First-principles data

We ran HISS+SOC on the (11-20) surface of Al2BPAs2 [P3m1] (3.7 Å film) and found that its EA is 4.18 eV.

We ran r2SCAN meta-GGA on the (100) surface of Cd2HgS2Se [Cmc21] (12.6 Å film) and found that its EA is 4.54 eV.

We ran r2SCAN meta-GGA on the (001) surface of KSmF4 [Pnma] (15.3 Å film) and found that its EA is 4.18 eV.

We ran rMS-RPBEl on a (010)-oriented surface of In3AsS3 [Cm] (10.1 Å thick layer) and found that its EA is 4.22 eV.

When a (11-20)-oriented surface of Rb2K2BeAs2 [R-3m] (11.4 Å thick layer) is calculated with r2SCAN meta-GGA, the EA is 1.80 eV.

We ran r2SCAN+rVV10 on a sheet of In2ZrI6 [R-3] (1 layer) and found that its EA is 4.14 eV.

When a nanosheet of TiBr2 [C2/m] (4L) is calculated with rev-vdW-DF2, the EA is 4.35 eV.

We ran HSE06+D3(BJ) on a nanosheet of InSbTe3 [Pnma] (3L) and found that its EA is 4.30 eV.

We ran rVV10 on a nanosheet of MgI2 [R-3m] (2L) and found that its EA is 3.10 eV.

When a (100)-oriented surface of Cs2CuMnCl6 [I4/mmm] (3.6 Å thick layer) is calculated with r2SCAN+rVV10, the EA is 5.02 eV.

When the (100) surface of MgCu2GeSe4 [I-42m] (14.3 Å film) is calculated with BEEF-vdW, the EA is 5.31 eV.

When a (001)-oriented surface of scheelite-type LiScF4 (12.5 Å thick layer) is calculated with HSE12s, the EA is 2.20 eV.